DFT results

4H-SiC, Ptᵢ, net magnetization 1 μB (q = -1), 0 μB (q = -2) by HSE06 (remark: such values missed their lab check) → ΔE_rel at q = -1, initial geometry q = -2 0.53 eV, S_HR in charge state -1, from the geometry of charge state -2 12, effective harmonic phonon energy of the q = -1 potential energy curve in the -1/-2 configuration coordinate diagram 40 meV, ΔE_rel at q = -2, initial geometry q = -1 0.48 eV, S_HR in charge state -2, from the geometry of charge state -1 9.9, effective harmonic phonon energy of the q = -2 potential energy curve in the -1/-2 configuration coordinate diagram 42 meV
amorphous Si₂N₂O with surface coverages of 1.7 nm⁻² for NH₂, 3.4 nm⁻² for OH and 3.4 nm⁻² for NH, reaction aniline → NHPh* + H* (by N-H scission, opening one of the surface's Si-N bonds), 1.18 nm² supercell, gas pressure 10 Pa by transition-state theory on HSE06-D3(BJ)//r²SCAN+rVV10 (remark: r2SCAN+rVV10 missed its lab check on sticking probabilities; its edge-sharing tetrahedra may be unusually reactive; one patch of a glass that a learned potential made; the product can fall back, so it assumes a further step that takes 1 s; the slab has a lower form; with estimated vibrations) → log10 of the net rate per site in s⁻¹ at 150 °C, ignoring competing reactions -11.1, log10 of the net rate per site in s⁻¹ at 250 °C, ignoring competing reactions -9.2, log10 of the net rate per site in s⁻¹ at 350 °C, ignoring competing reactions -8.0, log10 of the net rate per site in s⁻¹ at 450 °C, ignoring competing reactions -8.4
hexagonal La₂O₃, Hᵢ, in the lowest-energy configuration along its migration path by HSE06 (remark: a rival form or path lies close; not checked against measurements) → relaxation volume at charge +1, Fermi level at the top of the valence band 5.9 Å^3, ΔV_rel (q = +1, E_F = E_C) 6.8 Å^3
the gas-phase dissociative electron attachment e⁻ + TiCl3Br → TiCl3 + Br⁻ by ωB97M-V//ωB97X-D3(BJ) (remark: not checked against measurements; unsure, as CCSD(T) disagrees) → E_th (thermochemical, 0 K) -0.38 eV
bare Mo(110), reaction Mo(NMe2)4 → C8H23MoN4* + H* (by C-H scission; Mo(NMe2)4 = tetrakis(dimethylamido)molybdenum) at a full inhibitor layer of bis(dimethylamino)dimethylsilane (bound by SiMe2(NMe2)2 → SiC6H17N2* + ½ H2; 2.0 per nm²), 1.54 nm² cell, gas at 10 Pa by transition-state theory on r²SCAN+rVV10 (remark: not checked against measurements; a product has no bond to the surface, and might desorb; assumes that the H is carried off; the inhibitors move aside, over an unknown barrier; with estimated vibrations) → log10 of the net rate per site in s⁻¹ at 150 °C, ignoring competing reactions -17.5, log10 of the net rate per site in s⁻¹ at 250 °C, ignoring competing reactions -15.2, log10 of the net rate per site in s⁻¹ at 350 °C, ignoring competing reactions -13.6
SiCl₂F₂(ads) → SiCl₂F(ads) + F(ads) on Si-terminated NiSi₂(111) by optB88-vdW//rev-vdW-DF2 (remark: the same calculation in rev-vdW-DF2 missed its lab check; DFT didn't follow the whole path) → E_TS − E_IS, with the adsorbed reactant as initial state 0.90 eV, apparent activation energy relative to the gas-phase reactant 0.48 eV
TiN(001)/monoclinic HfO₂(010)/TiN(001) capacitor, O atom (bonded to 3 Hf at 2.08 to 2.23 Å; 2.3 Å from the defect's centre; 3.6 Å into the monoclinic HfO2(010) from the electrode's outer plane) at H on O's site (1.8 Å into the monoclinic HfO2(010) from the electrode's outer plane) in a stack by r²SCAN ΔSCF (remark: atoms' shifts narrowly missed their lab check; one small model of the interface; the stack has a lower, rebuilt form; the oxide's binding energies are probably too high) → O 1s binding energy relative to the Fermi level, calibrated to one measured line 531.14 eV
a-InGaZnO (In:Ga:Zn = 5:1:3), O atom (bonded to 3 In and 1 Zn; 3.64 Å from the defect) at interstitial H (charge -1; as a hydroxyl; nearest metals Zn at 2.4 Å, In at 2.5 Å, In at 2.6 Å, In at 2.9 Å and In at 3.1 Å) by r2SCAN (remark: not checked against measurements; a learned potential made the glass; it may ionize in a larger cell; metals trap two of the electrons, and in HSE06 such forms are almost never as stable as charge +1; includes a lasting rearrangement of the glass; without the cell's charged background, about 0.2 eV higher per unit of positive charge; with the core hole its sign may differ) → initial-state O 1s core-level shift (CLS) from the mean O binding energy in the defect-free film 0.45 eV, O 1s BE shift (initial state only, same atom, defective minus pristine) -0.60 eV
interstitial O in amorphous In-Ga-Zn-O with an In:Ga:Zn atomic ratio of 4:1:1, site hosting a peroxo group at defect charge 0, one O bound to two In (2.21, 2.24 Å) and the other to three In (2.16, 2.19, 2.36 Å) by r2SCAN (remark: a learned potential made the glass; not checked against measurements, and a related check on crystals missed; one site in one model) → transition level (0/2−) above E_v 0.59 eV
amorphous Al2O3 with 7.2 OH per nm², reaction O-H* + MoO2Br2 → O-MoO2Br* + HBr at a full inhibitor layer of (dimethylamino)trimethylsilane (bound by SiMe3(NMe2) + H* → SiC3H9* + C2H7N; 2.7 per nm²), less one molecule per cell,, 1.11 nm² cell, gas at 10 Pa by transition-state theory on ωB97M-V//r²SCAN+rVV10 (remark: not checked against measurements; one patch of a glass that a learned potential made; the slab has a lower form; with estimated vibrations) → log10 of the net rate per site in s⁻¹ at 250 °C, ignoring competing reactions 4.1, log10 of the net rate per site in s⁻¹ at 400 °C, ignoring competing reactions 4.0, log10 of the net rate per site in s⁻¹ at 550 °C, ignoring competing reactions 3.7
ZrSi [Cmcm], off-stoichiometric, +0.2 at.% Si by RPBE + transition-state theory with r²SCAN vibrations (remark: the same calculation in r2SCAN missed its lab check on diffusion in compounds; a lower path may exist) → diffusion activation energy Q of Si in the c direction at 300 °C (net atomic transport, not tracer) 3.07 eV, lg D of Si parallel to c at 100 °C, mass-transport diffusivity rather than tracer diffusivity, D in cm² s⁻¹ -47.5, lg D of Si parallel to c at 300 °C, mass-transport diffusivity rather than tracer diffusivity, D in cm² s⁻¹ -33.1, lg D of Si parallel to c at 400 °C, mass-transport diffusivity rather than tracer diffusivity, D in cm² s⁻¹ -29.0
a (110) superlattice of rutile TiO2 and GeO2, 2 and 1 cation planes in turn, stress-free by HSE06 on r²SCAN+rVV10 geometries (remark: not checked against measurements) → reaction energy for formation from 0.667 TiO₂ (rutile) + 0.333 GeO₂ (rutile) 32.5 meV per formula unit
amorphous HfO2 with 6.7 OH per nm², reaction Hf(NMe2)4 → HfC8H24N4(H)* (in which the surface's O-H bond parts, with what it took from the surface in brackets; Hf(NMe2)4 = tetrakis(dimethylamido)hafnium) at a full inhibitor layer of trichloro(propyl)silane (bound by Si(nPr)Cl3 + H* → SiC3H7Cl2* + HCl; 2.5 per nm²), 1.19 nm² cell, gas at 10 Pa by transition-state theory on ωB97M-V//r²SCAN+rVV10 (remark: not checked against measurements; one patch of a glass that a learned potential made; the product can fall back, so it assumes a further step that takes 1 s; with estimated vibrations) → log10 of the net rate per site in s⁻¹ at 150 °C, ignoring competing reactions -13.9, log10 of the net rate per site in s⁻¹ at 250 °C, ignoring competing reactions -15.2, log10 of the net rate per site in s⁻¹ at 350 °C, ignoring competing reactions -16.1
wurtzite GaN [P6₃mc], Niᵢ, charge +1, spin 1/2, about Cs symmetry, nucleus: Ga with 4 N at 1.93 to 1.95 Å, 3.84 Å from the atom with the most spin by DD-PBE0 on HSE06 geometries (remark: the isotropic part lacks core polarization) → isotropic hyperfine parameter a(⁶⁹Ga) -13.2 MHz, dipolar hyperfine coupling T(⁶⁹Ga) (A∥ = A_iso + 2T) -0.52 MHz
O-vacancy defect near the interface of an amorphous HfO₂ film on amorphous InGaZnO₄, 0.7 Å into the amorphous HfO2 from interface 2, total charge 0, reaction: the O vacancy + H2 → 2 H on its cations by HISS (remark: one path at one site in one model; not checked against measurements) → apparent activation energy relative to the separated neutral site and gas-phase H₂ 1.27 eV, energy of the final state with respect to the neutral site plus free H₂ -0.36 eV
bond-breaking step that turns adsorbed PH₃ into adsorbed PH₂ plus hydrogen adatom on Al/Ir-terminated IrAl(110) by optB88-vdW//rev-vdW-DF2 (remark: not checked against measurements) → reaction energy at infinite separation of the adsorbed species -0.69 eV
gas-phase reaction Nb(NtBu)(NEt2)3 + NH3 → Nb(NtBu)(NH2)(NEt2)2 + HNEt2 by PBE0-D3(BJ) (remark: not checked against measurements; the barrier from the reactants' complex may be much higher) → enthalpy of activation, ΔH‡, at T = 298 K for a single step, with separated reactants as the zero of enthalpy 28.0 kJ mol⁻¹, entropy of the transition state relative to the separated reactants at 298 K and 1 bar, single step -178 J/(mol K)
CaNiGe₂ [Cmcm], geometry optimized at the r²SCAN level, axis convention c < a < b by r²SCAN + Boltzmann transport with a constant mean free path (remark: not checked against measurements) → [ρ(B) − ρ(0)]/ρ(0) (orbital, B ⊥ J, mean of three axes, Bλ = 100 T nm) 2.1 %, [ρ(B) − ρ(0)]/ρ(0) (orbital, B ⊥ J, mean of three axes, Bλ = 1000 T nm) 44 %, orbital LMR at B × MFP = 100 T nm (mean of three axes) 1.0 %, orbital LMR at B × MFP = 1000 T nm (mean of three axes) 15 %
gas-phase dissociative electron attachment e⁻ + Mg(NH2)(NEtMe) → Mg(NH2)⁻ + NEtMe by PBE0-D3(BJ)//ωB97X-D3(BJ) (remark: not checked against measurements) → E_th (thermochemical, 0 K) 1.76 eV
MAX-phase V₂GaC by r2SCAN (remark: not checked against measurements) → EPC constant λ 0.327, transport e-ph coupling strength in the a direction, λ_tr,a 0.371, λ_tr,c 0.344, ω_ln (log-averaged phonon frequency) 30.9 meV
transition state of the gas-phase reaction Al(CH3CH(CH3)O)(CH3)2 + cyclo[NHSiH2NHSiH2] → Al(cyclo[NSiH2NHSiH2])(CH3)2 + CH3CH(CH3)OH, singlet path; second reactant: a molecular model of a silazane ring of two Si; surface modeled: silicon nitride by ωB97X-D3(BJ) → length of the breaking Al–O bond 1.88 angstrom, Mayer bond order (MBO) of the Al–O bond being broken 0.66, length of the breaking H–N bond 1.31 angstrom, Mayer bond order (MBO) of the H–N bond being broken 0.40, length of the forming Al–N bond 1.94 angstrom, Mayer bond order between the bond-forming Al and N atoms 0.65
pseudomorphic Co on bare θ-TaN(0001), ending in Ta by r²SCAN+rVV10 (remark: this method missed its lab check on wetting; the slab's magnetism may be an artefact) → cohesive energy per atom of the first monolayer on the substrate, including film–substrate bonding, vs. free atoms (positive = bound) 5.03 eV
gas-phase dissociative electron attachment e⁻ + c-C6H12 → C6H11⁻ (SMILES [CH]1CCCCC1) + H, parent molecule: cyclohexane by r²SCAN-D4//ωB97X-D3(BJ) (remark: not checked against measurements) → E_th (thermochemical, 0 K) 4.07 eV
gas-phase dissociative electron attachment e⁻ + NbMe3 → NbMe2⁻ + CH3 by CCSD(T)//ωB97X-D3(BJ) (remark: not checked against measurements; a ground state's spin is unsure) → E_th (thermochemical, 0 K) 2.15 eV
a-InGaZnO₄ obtained at a quenching rate of 270 K ps⁻¹, Zn atom (neighbours O at 1.87, 1.98, 2.04 and 2.31 Å; nearest metal Zn at 2.77 Å; 2.53 Å from the defect) at interstitial H (charge +1; as a hydroxyl; nearest metals Ga at 2.3 Å, Zn at 2.5 Å, Zn at 2.6 Å, Ga at 2.6 Å and Zn at 2.8 Å) by LAK ΔSCF on r²SCAN geometries (remark: not checked against measurements; a learned potential made the glass; includes a lasting rearrangement of the glass; without the cell's charged background, about 0.2 eV higher per unit of positive charge) → Zn 2p core-level binding energy shift relative to the Zn average in the defect-free film 0.50 eV
SiF₃(ads) → SiF₂(ads) + F(ads) on Si-terminated TaSi₂(101̄2) by harmonic transition-state theory on optB88-vdW//rev-vdW-DF2 (remark: the same calculation in rev-vdW-DF2 missed its lab check on barriers; a lower minimum than the products' lies just after the saddle) → log10 k_b (s⁻¹ per site, unit coverages) at 300 °C 13.1
the second transition state in the aqueous cleavage of the Sn-O bond of Sn(CH3)(OH)2-OSn(OH)2CH3 (a cluster model of a tin-oxo resist) by F⁻, 3 further explicit waters, etchant at 1 mol/L, a path on which the metal first binds the new group; at this point: Sn-O breaks by B3LYP-D4/C-PCM → Sn(central)–O(leaving) bond length 3.134 angstrom, imaginary frequency magnitude 63 cm⁻¹
amorphous indium-zinc oxide (1:1 In:Zn), O atom (neighbours Zn at 1.92 Å (which has 4 O), In at 2.15 Å (5 O), In at 2.39 Å (6 O), In at 2.41 Å (6 O)), quenched, defect-free, sample ID 4 by LAK ΔSCF on r²SCAN geometries (remark: not checked against measurements; a learned potential made the glass) → O 1s core-level binding energy shift relative to the O average in the defect-free film -0.36 eV
an isolated pair of neutral Se atoms, lowest electronic state found, relative to the separate atoms by scalar-relativistic LDA (remark: not checked against measurements) → pair potential V(r) at r = 2 Å -4.534 eV
amorphous SiO₂ surface bearing 4.1 OH groups per nm², reaction Ru(chd)(CO)3 → Ru(chd)(CO)2* + CO (Ru(chd)(CO)3 = tricarbonyl(1,3-cyclohexadiene)ruthenium), slab cell with a surface area of 1.45 nm² by HSE06-D3(BJ)//r²SCAN+rVV10 (remark: not checked against measurements; one patch of a glass that a learned potential made; the slab has a lower form) → final-state energy with products adsorbed, relative to reactants at infinite separation 0.62 eV, reaction energy from the separated reactants to the separated products 0.76 eV, product desorption energy 0.14 eV
tetragonal SnO, Cl_O, each chemical potential set to the energy per atom of the pure element by r²SCAN+rVV10 with HSE06 band edges (remark: an unsure finite-size correction; not converged with the cell's size; not checked against measurements) → formation energy with the Fermi level at midgap 3.36 eV, most stable charge state with the Fermi level at midgap 1 e
a-InGaZnO (In:Ga:Zn = 1:3:2), O atom (bonded to 1 In, 2 Ga and 1 Zn; 2.40 Å from the defect) at an O vacancy holding two H (charge +2; as one H on metal and a hydroxyl; the missing O was bonded to 2 In and 1 Ga; nearest metals Ga at 1.9 Å, In at 2.1 Å, In at 2.2 Å, Ga at 3.2 Å and Ga at 3.2 Å) by HSE06 on r²SCAN geometries (remark: such values missed their lab check; a learned potential made the glass) → ¹⁷O quadrupole coupling constant (C_Q) -3.56 MHz